| crystal | system | theory | remark | C_Q(¹¹⁵In) [MHz] | η (EFG) |
|---|---|---|---|---|---|
| amorphous InGaZnO<sub>4</sub> with a low mass density of 5.24 g cm⁻³ | In atom (bonded to 5 O at 2.07 to 2.24 Å), no defects, quench #6 | r2SCAN | such values missed their lab check, which had only other elements; a learned potential made the glass | 75 | 0.65 |